| compound | symmetry | case | theory | result |
|---|---|---|---|---|
| HfZrN$_2$I$_2$ | R3m | - | PBE+D3(BJ) | ΔH$_f$ -1.6 eV per atom |
| Hf$_3$C$_2$N | C2/m | (1 0 0) surface, 6.8 Å thick film | r²SCAN+rVV10 | electronic density of states near the Fermi level (within about 0.2 eV) 0.181 states/eV per atom |
| SnHf$_3$O$_8$ | C2/m | - | TASK | computed VBM–CBM gap 4.1 eV |
| MgHgZnTe$_3$ | P3m1 | (11$\bar{2}$0) surface, 9.0 Å thick film | r²SCAN | surface energy γ 0.2 J/m^2 |
| PdNiSi$_2$ | P2$_1$ | - | GGA-PBEsol | cell length a 4.482 Å; b lattice parameter 4.860 Å; length of lattice vector c 4.641 Å; density 7.276 g/cm3; nearest-neighbor distance averaged over all atoms 2.402 Å; conventional unit-cell parameter β 92.35 ° |
| NaHF2 | R-3m | - | HSE | computed widest DOS gap near the Fermi level E$_F$ 9.064 eV; computed occupied-unoccupied gap 9.064 eV |
| GaAl$_2$NP$_2$ | I$\bar{4}$m2 | (1 0 0) surface, 7.3 Å thick film | GGA-PBE | electron affinity 4.1 eV |
| FePtNi | P3m1 | (11$\bar{2}$0) surface, 5.3 Å thick film | GGA-PBEsol | surface energy γ 2.3 J/m^2 |